Computed values

With r2SCAN, we obtain for orthorhombic Ir(OH)₃ (#19) a magnetic moment per atom of 0.0 Bohr magnetons per atom.
Calculations on the (100) surface plane of orthorhombic CdSnAs₂ (#33) with r2SCAN+rVV10 yield a specific surface energy of 0.6 J/m2.
With r2SCAN+rVV10, we obtain for triclinic Bi₂SiS₅ (#2) a calculated minimum direct band gap of 0.98 eV.
With r2SCAN, we obtain for cubic CoNi₃Be₄ (#229) an average volume per atom of 9 Å³ per atom.
Calculations on tetragonal Fe₃Ni₂Cu₃ (#99) with r2SCAN yield a bulk modulus of 174 GPa.
Calculations on orthorhombic CdFe₂SnO₆ (#57) with r2SCAN+U yield an E_f of -1.7 eV atom⁻¹.
With r2SCAN, we obtain for LuIrO4 (P2/c) a magnetic moment per atom of 0.0 Bohr magnetons per atom.
Calculations on hexagonal MnN (#194) with r2SCAN+rVV10 yield a maximum magnetic moment on an individual atom of 3.25 μB, a spontaneous magnetization of 0.00 T, a magnitude of the spin polarization at the Fermi level of 0.00 % and a magnetic energy difference ΔE = E_other − EFM (lowest-energy other order) of -306 meV per magnetic atom. When MnN (θ, tetragonally distorted rocksalt, I4/mmm) is measured, the ordered moment is 3.3 μB (for Mn, 298 K, neutron powder diffraction).
With r2SCAN, we obtain for FeHf2ZrN5 (Cm) a calculated density of 8.94 g/cm³, a decomposition energy (negative if stable) of 23 meV per atom, a cohesion energy of 6.68 eV atom⁻¹ and a density of states at the Fermi level of 0.06 per eV per atom.
Calculations on orthorhombic Sn(OH)Br (#55) with r2SCAN+rVV10 yield a calculated density of 4.86 g/cm³, a decomposition energy (negative if stable) of 8 meV per atom and a cohesion energy of 3.61 eV atom⁻¹.
With r2SCAN+U, we obtain for monoclinic Cs₂Cu₃SbF₁₁ (#8) a maximum magnetic moment on an individual atom of 0.81 μB, a spontaneous magnetization of 0.00 T and a magnetic energy difference ΔE = E_other − EFM (lowest-energy other order) of -21 meV per magnetic atom.
With DD-r2SCANH with spin-orbit coupling, we obtain for triclinic Be₂As₂O₇ (#2) an Eg^dir − Eg (DD-r2SCANH) of 0.21 eV.
With r2SCAN, we obtain for cubic WMoMn₂ (#225) an E_f of 0.3 eV atom⁻¹.
With r2SCAN+U, we obtain for KRu3Mo2O14 (R-3m) (remark: the magnetic order is undecided) a magnetic moment per atom of 0.1 Bohr magnetons per atom.
With r2SCAN, we obtain for monoclinic Mo₃N₄ (#14) an average volume per atom of 11 Å³ per atom.
Calculations on tetragonal TiIn₂Sn (#139) with r2SCAN yield an E_f of -0.1 eV atom⁻¹.